Simulation summary

Task: estimate the HSE06 on r2SCAN geometries result for an O atom (bonded to 1 In, 2 Ga and 1 Zn; to 1 In, 1 Ga and 1 Zn without the defect; 2.94 Å from the defect) at interstitial H (charge -1; as a hydroxyl; nearest metals Zn at 2.6 Å, In at 2.7 Å, In at 2.7 Å, In at 2.7 Å and In at 2.9 Å) in a-InGaZnO4 (cooling rate 270 K/ps) (remark: such values missed their lab check; a learned potential made the glass; it may ionize in a larger cell; metals trap two of the electrons, and in HSE06 such forms are almost never as stable as charge +1).
Answer: ¹⁷O QCC (C_Q) 2.53 MHz